Computed values

ZrO$_{2}$:Ba (Pca2₁, 3.12% cation-site substitution, 1.56% of O sites vacant for charge balance), (001) film at -1% biaxial strain, one quasi-random Zr31BaO63 cell, lowest unconstrained path found for polarization reversal in 32 formula units by r2SCAN (remark: not checked against measurements) → switching barrier 29.8 meV per formula unit
polar orthorhombic (Pca21) HfO2 with Y on 6.25% of the cation sites and compensating vacancies on 1.56% of the O sites, (111) film at -1% biaxial strain, one quasi-random Hf30Y2O63 cell, single domain, axis 1 the long one and 3 along the polarization as counted from fluorite by LDA (remark: not checked against measurements) → piezoelectric constant d33,f of a clamped film (along its normal) -1.91 pm/V
Si$_{28}$B$_{6}$P$_{4}$O$_{75}$ model of BPSG with three B and two P for every 14 Si, one HCl molecule, at one cell's bottleneck, in a ring of 5 Si, 1 B, 1 P and 7 O atoms, centred 2.22 Å from the nearest atom of the undisturbed glass, closest contact H to O 2.19 Å by transition-state theory on r2SCAN+rVV10 (remark: not checked against measurements; the glass is a bond-switching model; may hold only below about 10^4 Pa; for the intact gas, which may also react with the glass; uncertain by an order of magnitude or more; a real film may be far more permeable) → log10 of the permeability in mol/(m s Pa) (that cell's, dilute gas, 25 °C) -32.1
IrSi (iridium monosilicide) (Pnma), N trapped at a vacancy of Ir, N next to 3 Si and 1 Ir by PBEsol on rescaled r2SCAN geometries (remark: not checked against measurements) → binding energy of interstitial N to the vacancy (positive if they attract, without zero-point energy) 1.78 eV, binding energy of interstitial N to the vacancy (positive if they attract, with zero-point energy from r2SCAN) 1.79 eV
W on Ga's site with added H near the interface of amorphous Al2O3 on amorphous InGaZnO4, 0.5 Å into the amorphous InGaZnO4 from interface 1 by HISS (remark: one site in one model; includes a wider rearrangement of the stack; the passivant doesn't stay bonded at the defect; not checked against measurements) → binding energy (positive if bound) relative to a free H atom (charge +3 before and after) 0.91 eV, binding energy (positive if bound) relative to a free H atom (Fermi level at the VBM of amorphous InGaZnO4) 5.05 eV, binding energy (positive if bound) relative to a free H atom (Fermi level at mid-gap of amorphous InGaZnO4) 3.28 eV, binding energy (positive if bound) relative to a free H atom (Fermi level at the CBM of amorphous InGaZnO4) 1.50 eV
gaseous CuCp(NH3), name: ammine(cyclopentadienyl)copper by ωB97X-D3(BJ) → zero-point energy 3.298 eV
atomic O adsorbed on α-cristobalite SiO2(101) with 4.9 single silanols per nm², coverage 0.61 per nm² by rev-vdW-DF2//r2SCAN+rVV10 (remark: the same calculation in r2SCAN+rVV10 missed its lab check; at best metastable, as a reacted form is lower in r2SCAN+rVV10; a bond of the surface opens) → adsorption energy (negative if bound) -1.52 eV, adsorption energy (against half a free O2 molecule) 1.56 eV
pair of neutral P and Kr atoms in vacuum, lowest electronic state found, head-on collision, by centre-of-mass energy by scalar-relativistic PBE0 (remark: not checked against measurements) → distance of closest approach (at 1000 eV) 0.517 Å, distance of closest approach (at 3000 eV) 0.3394 Å
gas-phase reaction AlH2(vinyl) → AlH3 + C2H2 by ωB97M(2)//PBE0-D3(BJ) (remark: not checked against measurements) → reaction enthalpy at 298 K 180.0 kJ/mol
gas-phase ion-pair formation e⁻ + HfCl3(NHMe) → HfCl2(NHMe)⁺ + Cl⁻ + e⁻ by r2SCAN-D4//ωB97X-D3(BJ) (remark: not checked against measurements) → thermochemical threshold energy at 0 K 8.65 eV
RhAl (rhodium aluminide) (Pm$\bar{3}$m), antiphase boundary on (110), with a shift of 1/2[1-11], after sliding sideways from the ideal structure by LDA on r2SCAN geometries (remark: the same calculation in r2SCAN missed its lab check) → fault energy 698 mJ/m²
reaction AlH2(acac)* → AlH(acac)* + H* on Ru(0001), acac: acetylacetonate by optB88-vdW//rev-vdW-DF2 (remark: the same calculation in rev-vdW-DF2 missed its lab check) → activation barrier from the adsorbed reactant 0.08 eV, energy of the transition state relative to the gas-phase reactant -3.26 eV
pair of neutral Be and Sc atoms in vacuum, lowest electronic state found, the interaction energy over the bare nuclei's repulsion by scalar-relativistic r2SCAN (remark: not checked against measurements) → screening function (0.7 Å apart) 0.0552, screening function (0.8 Å apart) 0.0394, screening function (0.9 Å apart) 0.0275, screening function (1 Å apart) 0.0191, screening function (1.1 Å apart) 0.0135, screening function (1.2 Å apart) 0.00983
W on In's site near the interface of amorphous Al2O3 on bixbyite In2O3(001), 6.6 Å into the bixbyite In2O3 from interface 1 by HSE06 (remark: one site in one model; this method missed its lab check) → transition level above valence band of bixbyite In2O3 (+3/+2) 2.57 eV
β-silicon nitride, Sr substituting for Si, with the pure elements as reservoirs by r2SCAN with HSE06 band edges (remark: not converged with the cell's size; not checked against measurements) → formation energy with Fermi level in mid gap 4.58 eV, most stable charge with Fermi level in mid gap -2 e
bare TiN(100), ordered monolayer of the phosphonic acid C12H11O3P (R-PO(OH)2 → RPO3H* + ½ H2, R = biphenyl-4-yl) by r2SCAN+rVV10 on rev-vdW-DF2 geometries (remark: this kind of calculation missed its lab check) → packing density with the lowest energy per molecule (out of 3.2, 3.74 and 4.48) 3.74 molecules/nm²
AlF$_{3}$ (amorphous), reaction Al* + F* + SiH4(g) → AlH* + SiH3F(g) at a top Al atom (originally bonded to 5 F), 1.39 nm² cell by rev-vdW-DF2//r2SCAN+rVV10 (remark: not checked against measurements; one site of one small amorphous model) → reaction energy of the ligand's uptake 0.56 eV
clean RuAl(110) surface, surface Ru atom (bonded to 6 Al and 4 Ru, and to Si and I of the adsorbate; 0.2 Å above the adsorbate-free surface's top heavy atom) beside reacted SiH2I2 (split into SiH (on Ru), H (on Ru), I (on Ru) and I (on Al and Ru)), coverage 1.00 per nm² by RPBE ΔSCF on r2SCAN+rVV10 geometries (remark: its lab check passed, but had no case like this; other products may be lower) → core-level Ru 3d5/2 binding-energy shift (relative to the substrate's own line) 0.40 eV
first transition state in the aqueous cleavage of the Si-Si bond of Si(OH)F-Si on an edge of a ten-atom cage cut from silicon and capped with H, as on a (100) face (a cluster model of silicon) by F⁻, 3 further explicit waters, etchant at 1 mol/L, associative path; at this point: Si-F forms by B3LYP-D4/C-PCM → Si-Si distance (bond to the leaving group) 2.350 Å, magnitude of the imaginary frequency 89 cm-1, Si-F distance (forming bond) 2.361 Å, angle between the forming bond and the bond to the leaving group 84 degrees
amorphous oxide with a metal composition of In:Ga:Zn = 1:3:2, O atom (bonded to 1 In and 2 Ga; 3.90 Å from the defect) at interstitial H (charge -1; as a hydroxyl; nearest metals Ga at 2.4 Å, Zn at 2.5 Å, Zn at 2.5 Å, Zn at 2.7 Å and Ga at 2.7 Å) by r2SCAN (remark: not checked against measurements; a learned potential made the glass; metals trap two of the electrons, and in HSE06 such forms are almost never as stable as charge +1; includes a lasting rearrangement of the glass; without the cell's charged background, about 0.2 eV higher per unit of positive charge; with the core hole its sign may differ) → initial-state O 1s binding-energy shift (relative to its element's mean in the defect-free film) -0.07 eV, initial-state O 1s binding-energy shift (relative to the same atom without the defect) 0.12 eV
gas-phase reaction WBr3 → WBr2 + Br by r2SCAN+rVV10//PBE0-D3(BJ) (remark: not checked against measurements; a ground state's spin is unsure) → reaction enthalpy at 298 K 373.9 kJ/mol
amorphous oxide with a metal composition of In:Ga:Zn = 2:3:1, O atom (neighbours Ga at 1.90 Å (which has 5 O), Ga at 2.01 Å (5 O), In at 2.17 Å (6 O), Ga at 2.19 Å (5 O); 2.4 Å from the defect) at an O vacancy (charge +2; the missing O was bonded to 1 In and 2 Ga; nearest metals In at 2.1 Å, Ga at 2.3 Å, Ga at 2.5 Å, Ga at 2.6 Å and Ga at 3.5 Å) by r2SCAN (remark: not checked against measurements; a learned potential made the glass; without the cell's charged background, about 0.2 eV higher per unit of positive charge; with the core hole its sign may differ) → initial-state O 1s binding-energy shift (relative to its element's mean in the defect-free film) 0.05 eV, initial-state O 1s binding-energy shift (relative to the same atom without the defect) -0.58 eV
OsAl (Pm$\bar{3}$m), B interstitial, most stable site, B next to 2 Al and 4 Os, B taken from B2H6 with release of H2 by PBEsol on rescaled r2SCAN geometries (remark: not checked against measurements) → solution energy (without zero-point energy) 1.11 eV, solution energy (with zero-point energy from r2SCAN) 0.82 eV
the reaction HI* + O* → OH* + I* on Ru/Si-terminated CsCl-type RuSi(110) by harmonic transition-state theory on rev-vdW-DF2 (remark: this method missed its lab check on barriers; no saddle was found on the path) → log10 of the forward rate constant in s⁻¹ (200 °C, per site at unit coverages) 13.0, log10 of the forward rate constant in s⁻¹ (300 °C, per site at unit coverages) 13.1, log10 of the forward rate constant in s⁻¹ (400 °C, per site at unit coverages) 13.1, log10 of the backward rate constant in s⁻¹ (300 °C, per site at unit coverages) 3.1
Pca2_1 HfO$_{2}$ (011) slab in vacuum (4 cation layers), polar axis c, with 1 × (F⁻ added on the positive face and O replaced by F on the negative face) per 37 Å² cell by r2SCAN+rVV10 (remark: not checked against measurements; the k-mesh can miss a band edge) → ionisation energy (polarization's positive face) 8.33 eV, ionisation energy (polarization's negative face) 6.44 eV, electron affinity (polarization's positive face) 3.81 eV, electron affinity (polarization's negative face) 1.92 eV, computed band gap (counting any surface states) 4.52 eV
aqueous Si-N acid hydrolysis of SiF$_{3}$-NH$_{2}$ (SiN cluster model) with H$_{3}$O⁺, 3 further explicit waters, etchant at 1 mol/L, associative path by LC-ωPBE-D3(BJ)/SMD//B3LYP-D4 (remark: this method missed its lab check; probably too high, as the hydronium must stay beside the bond) → Gibbs energy of the reactant complex relative to the separated reactants (25 °C) 40.5 kJ/mol, Gibbs energy of the first transition state relative to the separated reactants (Si-O forms and H transfer, 25 °C) 57.3 kJ/mol, Gibbs energy of the first intermediate relative to the separated reactants (adduct, 25 °C) 37.9 kJ/mol, Gibbs energy of the second intermediate relative to the separated reactants (adduct, 25 °C) -14.9 kJ/mol, Gibbs energy of the third intermediate relative to the separated reactants (adduct, 25 °C) -28.8 kJ/mol, Gibbs energy of the fourth transition state relative to the separated reactants (Si-N breaks and 3 H transfers, 25 °C) 25.8 kJ/mol
In$_{2}$O$_{3}$ in the amorphous state, O atom (bonded to 4 In; 2.91 Å from the defect) at interstitial H (charge -1; as H on metal; nearest metals In at 1.8 Å, In at 2.0 Å, In at 3.1 Å, In at 3.4 Å and In at 3.4 Å) by LAK on r2SCAN geometries (remark: such values missed their lab check; a learned potential made the glass; usually not the lowest form at this charge; includes a lasting rearrangement of the glass) → quadrupole coupling C_Q of ¹⁷O 2.24 MHz
pair of neutral He and Cs atoms in vacuum, lowest electronic state found, head-on collision, by centre-of-mass energy by scalar-relativistic Hartree-Fock (remark: not checked against measurements) → distance of closest approach (at 1000 eV) 0.2946 Å, distance of closest approach (at 3000 eV) 0.1702 Å
tetragonal P4mm PbTiO$_{3}$(001) ferroelectric capacitor with Pt(001) electrodes under short-circuit boundary conditions, 17 cation planes thick, ending in TiO2, fcc Pt strained to fit the film, abrupt single-domain model, with Nb in place of all the outermost cations at its top interface, polarized away from the top interface by PBEsol on r2SCAN+rVV10 geometries (remark: not checked against measurements; a band edge may be pinned at the Fermi level) → shift of the top interface's electron barrier from the stoichiometric interface's -0.36 eV
hydroxyl-covered (0001) face of hexagonal La$_{2}$O$_{3}$ with an areal density of 10.0 OH nm⁻², reaction O-Hf(NEtMe)3* + H2O → O-Hf(NEtMe)2(OH)* + HNEtMe (co-reactant's ligand exchange; following O-H* + Hf(NEtMe)4 → O-Hf(NEtMe)3* + HNEtMe; the grafted Hf is bonded to one O and one OH of the surface), 1.20 nm² cell by HSE06-D3(BJ)//r2SCAN+rVV10 (remark: r2SCAN+rVV10 missed its lab check on barriers; the barrier may be largely the molecule's release from another site) → activation barrier (from the adsorbed state) 0.44 eV, transition-state energy (relative to the separated reactants) -0.40 eV, reverse barrier (from the adsorbed products) 0.64 eV, overall barrier (largest rise from any state to a later one, desorption included) 0.61 eV
BaAu5 (P6/mmm), r2SCAN structure by PBEsol + Boltzmann transport with a constant mean free path (remark: the same calculation in r2SCAN missed its lab check; a component's sign depends on the scattering that is assumed; so anisotropic that a polycrystal's value can lie far from the mean) → ordinary weak-field Hall coefficient at 295 K (negative if electron-like) (field along a) -0.519 ×10⁻¹⁰ m³/C, ordinary weak-field Hall coefficient at 295 K (negative if electron-like) (field along c) -2.73 ×10⁻¹⁰ m³/C, ordinary weak-field Hall coefficient at 295 K (negative if electron-like) (averaged over directions) -1.25 ×10⁻¹⁰ m³/C
a-InGaZnO$_{4}$ at a low density of 5.24 g/cm³, O atom (of a hydroxyl; neighbours Zn at 2.03 Å (which has 5 O), In at 2.14 Å (3 O); H at 0.977 Å; 0.98 Å from the defect) at interstitial H (charge -1; as a hydroxyl; nearest metals Zn at 2.5 Å, Ga at 2.5 Å, In at 2.6 Å, In at 2.7 Å and Zn at 3.0 Å) by LAK on r2SCAN geometries (remark: such values missed their lab check; a learned potential made the glass; metals trap two of the electrons, and in HSE06 such forms are almost never as stable as charge +1; includes a lasting rearrangement of the glass) → quadrupole coupling C_Q of ¹⁷O -6.38 MHz, field-gradient asymmetry η 0.20